{"compound": "Sc4RhPd3", "space_group": "P4/mmm", "system": "(110) surface, 11.3 Å film", "method": "DFT (r2SCAN)", "work function [eV]": 3.74}
{"compound": "Co8Pt", "space_group": "I4/mmm, No. 139", "method": "hybrid DFT (HSE06)", "density of states within about 0.4 eV of the Fermi level [states/eV per atom]": 0.418, "spin polarisation near the Fermi level [%]": -54.18, "largest spin moment on one atom [μB]": 2.048}
{"compound": "Zn6S5Se", "space_group": "Pm, No. 6", "system": "neutral S-site vacancy (site 5 of 5), 24 atoms/cell", "method": "r2SCAN0", "calculated widest gap near the Fermi level [eV]": 3.125, "calculated gap between filled and empty levels [eV]": 3.125}
{"compound": "Zr5In", "space_group": "Cmmm", "system": "(100) surface, 8.8 Å film", "method": "hybrid DFT (HSE06)", "work function [eV]": 3.81}
{"compound": "RhNi2Al3", "space_group": "P4/mmm, No. 123", "system": "Li substitutional on Ni, substitution level 1/8", "method": "TASK", "density of states within about 0.4 eV of the Fermi level [states/eV per atom]": 0.333}
{"compound": "Ba4MgAg2", "space_group": "P63/mmc", "system": "neutral Mg-on-Ag antisite, 42-atom cell", "method": "DFT (r2SCAN)", "density of states within about 0.4 eV of the Fermi level [states/eV per atom]": 0.924}
{"compound": "Ga7Te10", "space_group": "R32, No. 155", "system": "Pt substitutional on Te (site 3 of 5), substitution level 1/20", "method": "PET-OMat-S (machine-learned potential)", "substitution energy [eV]": 0.65}
{"compound": "Lu2SbPO8", "space_group": "P-42m", "method": "DFT (r2SCAN)", "volume [Å³ per atom]": 11.3}
{"compound": "2H-WTe2", "system": "Sc substitutional on W, substitution level 1/8", "method": "DD-RSH-CAM", "remark": "doubtful", "net spin moment of the cell [μB]": 1, "largest spin moment on one atom [μB]": 0.249}
{"compound": "Mg3CdS3Se", "space_group": "Pmmm", "method": "hybrid DFT (HSE06)", "energy of formation [eV per atom]": -1.27}
{"compound": "Zr2S3", "space_group": "C2/m, No. 12", "system": "neutral Zr-site vacancy (site 1 of 3), 30 atoms/cell", "method": "hybrid DFT (HSE06)", "density of states within about 0.4 eV of the Fermi level [states/eV per atom]": 0.310}
{"compound": "A15 W(110)", "system": "15.1 Å thick", "method": "DFT (r2SCAN)", "surface energy [J/m²]": 3.87, "experiment": "W (Im-3m): mean surface energy = 2.9 J/m² (crystal-vapour)"}
{"compound": "CrRh(110)", "space_group": "P4/mmm, No. 123", "system": "11.1 Å thick", "method": "DFT-PBEsol", "remark": "doubtful: the reference from which the result counts may be unsound", "surface energy [J/m²]": 2.90}
{"compound": "Al2TeSe4", "space_group": "I4/m, No. 87", "method": "r2SCAN+D4", "mean electron mass [electron masses]": 0.67}
{"compound": "Ba8Au2P(110)", "space_group": "C2/m, No. 12", "system": "15.9 Å thick", "method": "DFT-PBEsol", "work function [eV]": 2.33}
{"compound": "SbAt3", "space_group": "R-3", "method": "HSE03", "mean electron mass [electron masses]": 0.34}
{"compound": "Mg3La4Ge", "space_group": "P4/mmm, No. 123", "method": "hybrid DFT (HSE06)", "calculated band gap [eV]": 0.00}
{"compound": "infinite-layer SrCuO2", "space_group": "P4/mmm, No. 123", "system": "Li substitutional on Cu, substitution level 1/8", "method": "DFT (r2SCAN)", "remark": "doubtful: the cells may be in different spin or electronic states, so their differences needn't come from the stated change", "density of states within about 0.4 eV of the Fermi level [states/eV per atom]": 0.164}
{"compound": "La2WO6", "space_group": "P21/c, No. 14", "method": "DFT (r2SCAN)", "energy of formation [eV per atom]": -3.21, "experiment": "La2WO6 (phase not stated): formation enthalpy = -2807 kJ/mol, or -3.233 eV/atom"}
{"compound": "Au3Cu(0001)", "space_group": "P63/mmc, No. 194", "system": "11.7 Å thick", "method": "DFT (r2SCAN)", "calculated band gap [eV]": 0.00, "experiment": "bulk Au3Cu (ordered L1_2, Pm-3m): band gap = 0 eV (metallic, no gap)"}
{"compound": "Sc2FeCo3", "system": "(10-10)-oriented film, roughly 8 angstroms thick, using the ordered phase's crystallographic axes, outermost scandium atoms replaced by zirconium", "method": "hybrid DFT (HSE06)", "remark": "doubtful", "work function [eV]": 3.69}
{"compound": "Ag4Al3", "space_group": "R3m, No. 160", "method": "r2SCAN+D3(BJ)", "remark": "doubtful", "density of states within about 0.2 eV of the Fermi level [states/eV per atom]": 0.291}
{"compound": "TiNi2Si2", "space_group": "P4/nmm, No. 129", "method": "DFT-PBEsol", "volume [Å³ per atom]": 12.6}
{"compound": "PuIn", "space_group": "P4/mmm, No. 123", "method": "DFT (LDA)", "density of states within about 0.2 eV of the Fermi level [states/eV per atom]": 2.311, "mean Fermi velocity [10⁵ m/s]": 1.807, "spin polarisation near the Fermi level [%]": 76.35, "largest spin moment on one atom [μB]": 5.065}